Compound, System, Functional, Remark, Result
clean TiN(100), "full inhibitor layer of trimethoxy(phenyl)silane (bound by SiPh(OMe)3 → SiC8H11O2* + CH3O*), 1.78 nm² periodic slab, molecular surface concentration 1.1 nm⁻²", r²SCAN+rVV10, the full layer's count is a toss-up, mean length of the Si-N bonds to the surface 1.69 Å; mean length of the O-Ti bonds to the surface 2.29 Å; mean Bader charge of a molecule's largest adsorbed fragment 0.68 e; change in the cell's dipole moment from the uninhibited surface (positive if its positive end points outward) 0.53 e Å
a-Si3N4 slab terminated by NH2 (4.3 nm⁻²) and NH (4.3 nm⁻²), "inhibitor layer of trimethoxy(phenyl)silane (bound by SiPh(OMe)3 + H* → SiC8H11O2* + CH4O), 1.16 nm² periodic slab, molecular surface concentration 0.9 nm⁻²", r²SCAN+rVV10, one patch of a glass that a learned potential made; the slab has a lower form; this layer may not form, mean length of the Si-N bonds to the surface 1.68 Å; mean Bader charge of a molecule's largest adsorbed fragment 0.76 e; change in the cell's dipole moment from the uninhibited surface (positive if its positive end points outward) -0.04 e Å